Computed values

Crystal, Space group, Case, Theory, Remark, Result
orthorhombic strontium stannate, Pnma, "bismuth-on-tin substitution, site fraction 1/8", DFT-PBEsol, -, M_tot per cell 0.926 μB; maximum local spin moment 0.129 μB
Mn2Ga3, P4/m, "Sn substituting for Ga (next to 8 Ga and 4 Mn), 1 in 18", DFT-r2SCAN, doubtful, M_tot per cell 38.99 μB
CuB4O7, Cmcm, "Al substituting for B (site 2 of 2), 1 in 16", DFT-r2SCAN, -, M_tot per cell 4 μB; maximum local spin moment 0.735 μB
S₂Se₄Zr₃, P3m1, "phosphorus-on-sulfur substitution (site 2 of 2), 12.5% P doping", rVV10, doubtful, M_tot per cell 0.315 μB; maximum local spin moment 0.046 μB
orthorhombic perovskite yttrium scandate, -, "niobium-on-yttrium substitution, 25% Nb doping", optB88-vdW, -, M_tot per cell 1.998 μB; maximum local spin moment 1.475 μB
Rh3Pt5, I4/mmm, "Ni substituting for Pt (next to 6 Pt and 6 Rh), 1 in 20", DFT-r2SCAN, doubtful, M_tot per cell 13.83 μB
M'-lutetium tantalate, P2/c, "hafnium-on-lutetium substitution, site fraction 1/4", r2SCAN+rVV10, -, M_tot per cell 1 μB
CsRbSeTe, P3m1, "antimony-on-tellurium substitution, site fraction 1/9", r2SCAN+rVV10, -, M_tot per cell 1 μB; maximum local spin moment 0.282 μB
CaBiO₃ (calcium bismuth oxide), R3, "tellurium-on-bismuth substitution (site 1 of 2), site fraction 1/6", MS1, doubtful, M_tot per cell 0.125 μB; maximum local spin moment 0.021 μB
RbK₂IrH₆ (rubidium potassium iridium hydride), Fm-3m, "neutral hydrogen-site vacancy, cell size N_atoms = 30", BEEF-vdW, -, M_tot per cell 1 μB; maximum local spin moment 0.330 μB
S₂TeZn₃, Imm2, "neutral zinc-site vacancy (next to 3 S and 1 Te), cell size N_atoms = 30", vdW-DF2, doubtful, M_tot per cell 0.350 μB; maximum local spin moment 0.085 μB
double perovskite Ba₂MgMoO₆, -, "antimony-on-magnesium substitution, site fraction 1/4", DFT-r2SCAN, -, M_tot per cell 2.999 μB; maximum local spin moment 0.845 μB